First-principles data

A surface O atom (bonded to Si, and to Sb of the adsorbate; 0.4 Å below the adsorbate-free surface's top heavy atom) beside the adsorbed product of the step O-H* + SbCl3 → O-SbCl2* + HCl on (101) face of alpha-cristobalite SiO2 carrying 4.9 hydroxyls per square nanometre as single silanols (surface concentration Γ = 0.61 nm⁻²) was studied in HSE06 ΔSCF on r²SCAN+rVV10 geometries (remark: its lab check passed, but had no case like this; the product may have lower forms; less sure, as electrons probably drifted into a level that the hole pulls down), where its core-level O 1s binding energy (from the vacuum level of the adsorbate-free surface, calibrated to one measured line) equals 537.03 eV and its core-level O 1s binding-energy shift (relative to the substrate's own line) equals -0.93 eV.